Crystal & Space group & Functional & Result \\
\hline
LaOs$_{2}$B$_{2}$ & Fddd, orthorhombic & r2SCAN meta-GGA & bare conduction-electron plasma energy E$_{p}$ 2.91 eV; smallest eigenvalue of the unscreened plasma frequency tensor 2.04 eV; energy of the lowest plasmon mode 16.17 eV; fraction of incident sunlight absorbed by an opaque specimen 50 %; visible light transmission (VLT) through a 10 nm film 21 %; width of the photon-energy range with hyperbolic dispersion 0.00 eV \\
La6SeBr8 & R-3 & r2SCAN+rVV10 & bare conduction-electron plasma energy E$_{p}$ 3.10 eV; smallest eigenvalue of the unscreened plasma frequency tensor 0.27 eV; energy of the lowest plasmon mode 3.22 eV; transparency bandwidth above the plasmon resonance 0.00 eV; fraction of incident sunlight absorbed by an opaque specimen 52 %; visible light transmission (VLT) through a 10 nm film 50 % \\
BaCa$_{2}$Zn$_{2}$ & Cmmm, orthorhombic & r2SCAN meta-GGA & bare conduction-electron plasma energy E$_{p}$ 3.95 eV; smallest eigenvalue of the unscreened plasma frequency tensor 2.56 eV; energy of the lowest plasmon mode 9.33 eV; plasmonic quality factor −ε$_{1}$/ε$_{2}$ at 633 nm 0.83; fraction of incident sunlight absorbed by an opaque specimen 33 %; visible light transmission (VLT) through a 10 nm film 47 % \\
Sr$_{3}$Pd$_{4}$Si$_{2}$ & C2/m, monoclinic & r2SCAN meta-GGA & bare conduction-electron plasma energy E$_{p}$ 3.95 eV; smallest eigenvalue of the unscreened plasma frequency tensor 1.31 eV; energy of the lowest plasmon mode 11.56 eV; plasmonic quality factor −ε$_{1}$/ε$_{2}$ at 633 nm 0.56; fraction of incident sunlight absorbed by an opaque specimen 40 %; visible light transmission (VLT) through a 10 nm film 45 % \\
TiRhPtZn & F$\bar{4}$3m, cubic & r2SCAN meta-GGA & bare conduction-electron plasma energy E$_{p}$ 4.43 eV; energy of the lowest plasmon mode 12.80 eV; fraction of incident sunlight absorbed by an opaque specimen 48 %; visible light transmission (VLT) through a 10 nm film 28 %; mean ε2 over 800–2500 nm (interband only, no Drude term) 26 \\
Rh$_{2}$CuSn$_{2}$ & Pmma, orthorhombic & r2SCAN meta-GGA & bare conduction-electron plasma energy E$_{p}$ 4.64 eV; smallest eigenvalue of the unscreened plasma frequency tensor 3.51 eV; energy of the lowest plasmon mode 13.90 eV; fraction of incident sunlight absorbed by an opaque specimen 45 %; visible light transmission (VLT) through a 10 nm film 36 %; width of the photon-energy range with hyperbolic dispersion 0.00 eV \\
CrNi6Ga & P4/mmm & r2SCAN meta-GGA & bare conduction-electron plasma energy E$_{p}$ 3.33 eV; smallest eigenvalue of the unscreened plasma frequency tensor 2.98 eV; energy of the lowest plasmon mode 13.02 eV; plasmonic quality factor −ε$_{1}$/ε$_{2}$ at 633 nm 0.45; fraction of incident sunlight absorbed by an opaque specimen 32 %; visible light transmission (VLT) through a 10 nm film 16 % \\
LaIr$_{4}$In$_{6}$ & I$\bar{4}$2m, tetragonal & r2SCAN meta-GGA & bare conduction-electron plasma energy E$_{p}$ 2.32 eV; smallest eigenvalue of the unscreened plasma frequency tensor 2.06 eV; energy of the lowest plasmon mode 12.03 eV; fraction of incident sunlight absorbed by an opaque specimen 48 %; visible light transmission (VLT) through a 10 nm film 31 %; width of the photon-energy range with hyperbolic dispersion 0.00 eV \\
Ba4MgIn2 & R-3m & r2SCAN meta-GGA & bare conduction-electron plasma energy E$_{p}$ 1.90 eV; smallest eigenvalue of the unscreened plasma frequency tensor 1.77 eV; energy of the lowest plasmon mode 8.47 eV; fraction of incident sunlight absorbed by an opaque specimen 49 %; visible light transmission (VLT) through a 10 nm film 31 %; width of the photon-energy range with hyperbolic dispersion 0.00 eV \\
La$_{2}$PdSi & Amm2, orthorhombic & r2SCAN meta-GGA & bare conduction-electron plasma energy E$_{p}$ 1.75 eV; smallest eigenvalue of the unscreened plasma frequency tensor 1.27 eV; energy of the lowest plasmon mode 12.53 eV; fraction of incident sunlight absorbed by an opaque specimen 46 %; visible light transmission (VLT) through a 10 nm film 31 %; width of the photon-energy range with hyperbolic dispersion 0.00 eV \\
Mg$_{6}$Ir & Cmcm, orthorhombic & r2SCAN meta-GGA & bare conduction-electron plasma energy E$_{p}$ 4.75 eV; smallest eigenvalue of the unscreened plasma frequency tensor 3.92 eV; energy of the lowest plasmon mode 12.07 eV; plasmonic quality factor −ε$_{1}$/ε$_{2}$ at 633 nm 0.69; fraction of incident sunlight absorbed by an opaque specimen 28 %; visible light transmission (VLT) through a 10 nm film 26 % \\
LaMg$_{5}$Ge$_{2}$ & Immm, orthorhombic & r2SCAN meta-GGA & bare conduction-electron plasma energy E$_{p}$ 3.34 eV; smallest eigenvalue of the unscreened plasma frequency tensor 2.11 eV; energy of the lowest plasmon mode 12.47 eV; plasmonic quality factor −ε$_{1}$/ε$_{2}$ at 633 nm 0.13; fraction of incident sunlight absorbed by an opaque specimen 40 %; visible light transmission (VLT) through a 10 nm film 25 % \\
Ti$_{4}$MoAu$_{3}$ & P4/mmm, tetragonal & r2SCAN meta-GGA & bare conduction-electron plasma energy E$_{p}$ 3.95 eV; smallest eigenvalue of the unscreened plasma frequency tensor 2.89 eV; energy of the lowest plasmon mode 11.71 eV; fraction of incident sunlight absorbed by an opaque specimen 42 %; visible light transmission (VLT) through a 10 nm film 22 %; width of the photon-energy range with hyperbolic dispersion 0.00 eV \\
BaAgIn$_{2}$ & R3m, rhombohedral & r2SCAN meta-GGA & bare conduction-electron plasma energy E$_{p}$ 4.29 eV; smallest eigenvalue of the unscreened plasma frequency tensor 3.16 eV; energy of the lowest plasmon mode 9.28 eV; plasmonic quality factor −ε$_{1}$/ε$_{2}$ at 633 nm 0.27; fraction of incident sunlight absorbed by an opaque specimen 46 %; visible light transmission (VLT) through a 10 nm film 38 % \\
ScMgPdIn & F$\bar{4}$3m, cubic & r2SCAN meta-GGA & bare conduction-electron plasma energy E$_{p}$ 2.43 eV; energy of the lowest plasmon mode 12.55 eV; plasmonic quality factor −ε$_{1}$/ε$_{2}$ at 633 nm 0.13; fraction of incident sunlight absorbed by an opaque specimen 50 %; visible light transmission (VLT) through a 10 nm film 31 %; mean ε2 over 800–2500 nm (interband only, no Drude term) 16 \\
Y$_{2}$Mg$_{3}$Ga$_{4}$ & Cmce, orthorhombic & r2SCAN meta-GGA & bare conduction-electron plasma energy E$_{p}$ 3.42 eV; smallest eigenvalue of the unscreened plasma frequency tensor 2.66 eV; energy of the lowest plasmon mode 13.26 eV; plasmonic quality factor −ε$_{1}$/ε$_{2}$ at 633 nm 0.25; fraction of incident sunlight absorbed by an opaque specimen 36 %; visible light transmission (VLT) through a 10 nm film 18 % \\
FeCo$_{3}$Ga$_{2}$ & P4/mmm, tetragonal & r2SCAN meta-GGA & bare conduction-electron plasma energy E$_{p}$ 4.64 eV; smallest eigenvalue of the unscreened plasma frequency tensor 3.43 eV; energy of the lowest plasmon mode 17.18 eV; fraction of incident sunlight absorbed by an opaque specimen 45 %; visible light transmission (VLT) through a 10 nm film 17 %; width of the photon-energy range with hyperbolic dispersion 0.00 eV \\
Ca$_{2}$Pt$_{2}$As & Immm, orthorhombic & r2SCAN meta-GGA & bare conduction-electron plasma energy E$_{p}$ 4.02 eV; smallest eigenvalue of the unscreened plasma frequency tensor 0.47 eV; energy of the lowest plasmon mode 11.97 eV; plasmonic quality factor −ε$_{1}$/ε$_{2}$ at 633 nm 0.11; fraction of incident sunlight absorbed by an opaque specimen 49 %; visible light transmission (VLT) through a 10 nm film 38 % \\
Mg$_{4}$RhPt$_{3}$ & P4/mmm, tetragonal & r2SCAN meta-GGA & bare conduction-electron plasma energy E$_{p}$ 5.14 eV; smallest eigenvalue of the unscreened plasma frequency tensor 4.82 eV; energy of the lowest plasmon mode 15.64 eV; plasmonic quality factor −ε$_{1}$/ε$_{2}$ at 633 nm 0.93; fraction of incident sunlight absorbed by an opaque specimen 28 %; visible light transmission (VLT) through a 10 nm film 30 % \\
Ca6Sn2NS & Fm-3m & r2SCAN+rVV10 & bare conduction-electron plasma energy E$_{p}$ 2.63 eV; energy of the lowest plasmon mode 6.02 eV; fraction of incident sunlight absorbed by an opaque specimen 69 %; visible light transmission (VLT) through a 10 nm film 42 %; mean ε2 over 800–2500 nm (interband only, no Drude term) 2.7 \\
SrMgZn$_{2}$Ga & Imm2, orthorhombic & r2SCAN meta-GGA & bare conduction-electron plasma energy E$_{p}$ 5.56 eV; smallest eigenvalue of the unscreened plasma frequency tensor 5.10 eV; energy of the lowest plasmon mode 11.60 eV; plasmonic quality factor −ε$_{1}$/ε$_{2}$ at 633 nm 0.23; fraction of incident sunlight absorbed by an opaque specimen 36 %; visible light transmission (VLT) through a 10 nm film 26 % \\
Nb$_{5}$Rh$_{4}$Pt & P4/mmm, tetragonal & r2SCAN meta-GGA & bare conduction-electron plasma energy E$_{p}$ 6.70 eV; smallest eigenvalue of the unscreened plasma frequency tensor 6.06 eV; energy of the lowest plasmon mode 10.27 eV; plasmonic quality factor −ε$_{1}$/ε$_{2}$ at 633 nm 0.07; fraction of incident sunlight absorbed by an opaque specimen 33 %; visible light transmission (VLT) through a 10 nm film 13 % \\
Rh$_{2}$Be$_{7}$ & Cmcm, orthorhombic & r2SCAN meta-GGA & bare conduction-electron plasma energy E$_{p}$ 4.90 eV; smallest eigenvalue of the unscreened plasma frequency tensor 3.65 eV; energy of the lowest plasmon mode 21.59 eV; plasmonic quality factor −ε$_{1}$/ε$_{2}$ at 633 nm 0.19; fraction of incident sunlight absorbed by an opaque specimen 39 %; visible light transmission (VLT) through a 10 nm film 27 % \\
yttrium monotelluride & P$\bar{6}$m2, hexagonal & r2SCAN+rVV10 & bare conduction-electron plasma energy E$_{p}$ 2.46 eV; smallest eigenvalue of the unscreened plasma frequency tensor 2.36 eV; energy of the lowest plasmon mode 0.73 eV; interband absorption edge 1.15 eV; transparency bandwidth above the plasmon resonance 0.42 eV; fraction of incident sunlight absorbed by an opaque specimen 67 % \\